Computed values

At the SCAN level, Cu₆BiAsS₈ (F4̄3m) (remark: doubtful: it includes the strain energy of another functional's geometry) shows an energy of mixing ΔE_mix (reference states: Cu₃AsS₄ and Cu₃BiS₄, both in space group P4̄3m) of 15.05 meV atom⁻¹.